Calculated properties

With r²SCAN+U, we obtain for DyNiPtO4 (P-1) (remark: 4f moments left out; the magnetic order is undecided) a maximum atomic magnetic moment μ_max of 1.09 μB, a saturation magnetisation μ_0M_s of 0.07 T and an unsigned degree of spin polarisation at E_F of 23 %.